Computed values

1. OsNa2O5 in C2/c, non-spin-polarized: r2SCAN meta-GGA density 4.52 g/cm³, cohesive energy 4.38 eV/atom